| crystal | space group | method | remark | lowest optical phonon at the zone centre (negative if imaginary) [cm⁻¹] |
|---|---|---|---|---|
| Pt₈V | No. 139 | MEAM (force field) | - | 103.5 |
| InSbO₃ | No. 160 | MACE-MPA-0 (machine-learned potential) | - | 112.2 |
| half-Heusler HfPtPb | F-43m | PET-MAD-S 1.6 (machine-learned potential) | - | 126.5 |
| CuAgBa₂ | No. 11 | DFT (PBEsol) | - | 39.35 |
| Ba2Pd6GaAs | R-3m | PET-MAD-S 1.6 (machine-learned potential) | - | 27.98 |
| Ni₃CaSb₂ | No. 12 | DFT (PBEsol) | - | 49.58 |
| Mo₄Ta₅ | No. 139 | DFT (PBEsol) | - | 107.6 |
| AuIrHf₄ | No. 123 | SevenNet-0 (machine-learned potential) | - | 42.17 |
| Cd₄MgS₂Te₃ | No. 160 | DFT (PBEsol) | - | 22.17 |
| Hf2VN3 | P-3m1 | DFT (PBEsol) | doubtful | 110.4 |
| Sc₃Te₂Se₂ | No. 12 | DFT (PBEsol) | - | 71.35 |
| PtIr₅ | No. 65 | DFT (PBEsol) | - | 114.9 |
| LaYBi2 | R-3m | DFT-LDA | - | 88.60 |
| SnNi₂As | No. 59 | DFT (PBEsol) | - | 74.76 |
| Cd2HgS2Se | Cmc21 | DFT (PBEsol) | - | 27.52 |
| Nb₇Ti | No. 139 | DFT (PBEsol) | - | 106.1 |
| Cd2ZnS2Te | P3m1 | DFT (PBEsol) | - | 30.34 |
| Cu₃NiCo₂ | No. 156 | SevenNet-0 (machine-learned potential) | - | 43.28 |
| Ga₂TaTi₃C₂ | No. 156 | PET-OMat-S (machine-learned potential) | - | 76.96 |
| ordered W₀.₅Mo₀.₅Ru₃ | No. 164 | PET-OMAD-S (machine-learned potential) | - | 83.90 |
| ZnGa4Al5 | P2/m | PET-OMat-S (machine-learned potential) | - | 11.66 |
| Al₅Co₆Ta | No. 65 | MACE-MPA-0 (machine-learned potential) | - | 124.6 |
| GaCoFe₄ | No. 123 | DFT (PBEsol) | - | 132.6 |
| CrMo₄V₈ | No. 12 | SevenNet-l3i5 (machine-learned potential) | - | 73.23 |